DFT results

Mo in place of one Si atom 1.9 Å below the Si-terminated TaSi2(10-12) surface; rev-vdW-DF2; vertical offset of Mo above the highest atoms of the clean substrate -1.96 Å; Mo off-centering distance 0.20 Å; Mo–Ta nearest-neighbour distance 2.59 Å; Mo–Si nearest-neighbour distance 2.62 Å; net Bader charge of Mo -0.05 e; maximal displacement magnitude among host atoms 0.18 Å
substitutional Mo on one Al site 5.8 Å below the Al-terminated RuAl(100) surface; rev-vdW-DF2; vertical offset of Mo above the highest atoms of the clean substrate -5.78 Å; Mo off-centering distance 0.02 Å; Mo–Ru nearest-neighbour distance 2.59 Å; Mo–Al nearest-neighbour distance 3.00 Å; net Bader charge of Mo 0.80 e; maximal displacement magnitude among host atoms 0.05 Å
substitutional Mo on one Al site 4.0 Å below the Al-terminated Al3Ta(110) surface; rev-vdW-DF2; vertical offset of Mo above the highest atoms of the clean substrate -3.89 Å; Mo off-centering distance 0.07 Å; Mo–Ta nearest-neighbour distance 2.70 Å; Mo–Al nearest-neighbour distance 2.82 Å; net Bader charge of Mo -0.73 e; maximal displacement magnitude among host atoms 0.07 Å
substitutional Mo on one Si site 4.5 Å below the Si-terminated CoSi2(111) surface; rev-vdW-DF2; vertical offset of Mo above the highest atoms of the clean substrate -4.49 Å; Mo off-centering distance 0.05 Å; Mo–Co nearest-neighbour distance 2.33 Å; Mo–Si nearest-neighbour distance 2.69 Å; net Bader charge of Mo 0.67 e; maximal displacement magnitude among host atoms 0.13 Å